Calculated properties

ScGaO3 (Pmn21) / HSE06 hybrid DFT (remark: doubtful) / harmonic average of the effective mass of holes over crystal directions 1.916 m0